Calculated properties

Compound & Symmetry & Case & Theory & Result \\
\hline
Al1 Mo1 Ti2 & P4/mmm, #123 & - & DFT (PBEsol) & Debye characteristic temperature from elastic data 435.3 K \\
ordered In$_{0.25}$Al$_{0.75}$Sb & P3m1, #156 & +3% biaxial strain in the (11-20) plane, other dimensions held & r2SCAN meta-GGA & calculated E$_{gap}$ 0.68 eV \\